Simulation summary

## A15 Ta3Au, W_Ta, substitution level 1/24
r2SCAN+rVV10 results
substitutional energy: 0.54 eV

## orthorhombic NbWMo4(010) surface in No. 35, 4.5 Å slab
r2SCAN results
electronic density of states near the Fermi level (within about 0.2 eV): 0.957 states/eV per atom

## tetragonal LaPt2Zn2 in No. 139
PBEsol results
electronic density of states near the Fermi level (within about 0.4 eV): 0.438 states/eV per atom

## rhombohedral BaAuGa2 in No. 166
r2SCAN results
formation enthalpy: -0.56 eV/atom

## hexagonal Cu3Sn2Bi in No. 194, Sb_Sn, substitution level 1/12
HSE06 results
electronic density of states near the Fermi level (within about 0.4 eV): 0.353 states/eV per atom

## rhombohedral MoCo3Si4 in No. 146, Ga_Si (next to 6 Co, 1 Mo and 6 Si), substitution level 1/16
PBEsol results
substitutional energy: 0.73 eV

## triclinic Hg5BiTe6 in No. 1, two dopants in close proximity
HSE06 results
calculated energy of the lowest unoccupied state relative to the highest occupied state: 0.000 eV

## trigonal TaPt3S4Se4 in No. 156, v_Se^0 (site 4 of 4), supercell of 36 atoms
r2SCAN+SOC results
electronic density of states near the Fermi level (within about 0.4 eV): 0.293 states/eV per atom